Calculated properties

[DFT-r2SCAN] ZnGa4As4S (R3m, #160): mean force-constant self-term for Zn = 86 N/m, mean force-constant self-term for Ga = 163 N/m, mean force-constant self-term for As = 186 N/m, mean force-constant self-term for S = 125 N/m